First-principles data

Crystal; System; Functional; Result
an isolated pair of neutral O and Pd atoms; lowest electronic state found; scalar-relativistic r2SCAN; "energy of the next electron configuration found above the lowest (0.9 Å apart) 0.95 eV; energy of the next electron configuration found above the lowest (1 Å apart) 0.92 eV; energy of the next electron configuration found above the lowest (1.1 Å apart) 0.71 eV; energy of the next electron configuration found above the lowest (1.2 Å apart) 0.49 eV; energy of the next electron configuration found above the lowest (1.3 Å apart) 0.31 eV; energy of the next electron configuration found above the lowest (1.4 Å apart) 0.20 eV"
an isolated pair of neutral Lu and Tl atoms; lowest electronic state found; scalar-relativistic r2SCAN; "energy of the next electron configuration found above the lowest (1.6 Å apart) 0.17 eV; energy of the next electron configuration found above the lowest (1.8 Å apart) 0.36 eV; energy of the next electron configuration found above the lowest (2 Å apart) 0.59 eV; energy of the next electron configuration found above the lowest (2.2 Å apart) 0.89 eV; energy of the next electron configuration found above the lowest (2.4 Å apart) 0.90 eV; energy of the next electron configuration found above the lowest (2.6 Å apart) 0.75 eV"
pair of neutral H and P atoms in vacuum; lowest-energy electronic state found; scalar-relativistic r2SCAN; "energy of the next electron configuration found above the lowest (0.25 Å apart) 0.80 eV; energy of the next electron configuration found above the lowest (0.3 Å apart) 0.93 eV"
pair of neutral P and Cs atoms in vacuum; lowest-energy electronic state found; scalar-relativistic r2SCAN; "energy of the next electron configuration found above the lowest (0.25 Å apart) 0.33 eV; energy of the next electron configuration found above the lowest (0.35 Å apart) 0.75 eV; energy of the next electron configuration found above the lowest (0.5 Å apart) 0.26 eV; energy of the next electron configuration found above the lowest (0.6 Å apart) 0.01 eV; energy of the next electron configuration found above the lowest (0.7 Å apart) 0.89 eV; energy of the next electron configuration found above the lowest (1 Å apart) 0.13 eV"